Q: What does DD-r2SCAN + one-dimensional multiphonon theory with HSE06 coupling give for Si on the Ga site complexed with an O vacancy defect in InGaZnO4 (space group P2/m, #10) (ordered-cation cell, O site, neighbours 2 Ga + 2 Zn, d_avg = 1.99 Å, M = 1 μB (q = +2), M = 0 μB (q = +1), metastable at q = +2) (remark: one charge is never the lowest (negative U); the pair isn't bound at some charges; other routes probably dominate; depends on where the coupling is taken; such values missed their lab check badly, and real capture can be far faster)?
A: The direct multiphonon hole capture cross-section at room temperature, charge state +1 is 3.7e-22 cm².

Task: estimate the r2SCAN + one-dimensional multiphonon theory with HSE06 coupling result for Te on O's site in monoclinic HfO2 (space group P21/c) (on the O site with 4 Hf neighbours at a mean 2.20 Å, net spin 1 μB at charge +5 and 0 μB at charge +4, in a metastable form at charge +4) (remark: it has rearranged away from the named sites; one charge is never the lowest (negative U); an unsure charge correction; the host also self-traps holes; the repulsion is overstated; such values missed their lab check badly, and real capture can be far faster).
Answer: direct multiphonon hole capture cross-section at room temperature, charge state +4 2.4e-24 cm²

Task: estimate the HSE06 + one-dimensional multiphonon theory result for Be on the C site in 4H-SiC (C(k) site, total magnetization 1 μ_B (q = -1) and 0 μ_B (q = -2)) (remark: the same atoms are lower as another defect; such values missed their lab check badly, and real capture can be far faster).
Answer: direct MPE electron capture cross section at room temperature (initial charge -1) 1.4e-20 cm², direct MPE electron capture cross section at 150 K (initial charge -1) 3e-21 cm², direct MPE electron capture cross section at 450 K (initial charge -1) 3.4e-20 cm², direct multiphonon rate coefficient for electron capture at room temperature into the defect with initial charge q = -1 2.7e-13 cm³/s and thermal activation energy of σn near 300 K, electron capture at q = -1 0.06 eV

Q: What does HISS + one-dimensional multiphonon theory with HSE06 coupling give for Au on Si's site next to Sb on Si's site in diamond cubic Si (space group Fd-3m) (net spin 2 μB at charge 0 and 1 μB at charge -1) (remark: the spin is unsure; from an extrapolated curve; such values missed their lab check badly, and real capture can be far faster)?
A: The direct MPE electron capture cross section at room temperature (initial charge 0) is 5.5e-18 cm².

Q: What does HSE06 + one-dimensional multiphonon theory give for the Rh interstitial in beta-Si3N4 (net magnetization 1 μB (q = +2), 2 μB (q = +1)) (remark: other routes probably dominate; such values missed their lab check badly, and real capture can be far faster)?
A: The direct multiphonon hole capture cross-section at room temperature, charge state +1 is 6.5e-22 cm², the direct multiphonon hole capture cross-section at 150 K, charge state +1 is 4.8e-23 cm², the direct multiphonon hole capture cross-section at 450 K, charge state +1 is 2.1e-21 cm², the hole capture coefficient Cp at room temperature by direct multiphonon capture, initial charge state +1 is 7.6e-15 cm³/s and the thermal activation energy of σp near 300 K, hole capture by the defect in charge state +1 is 0.08 eV.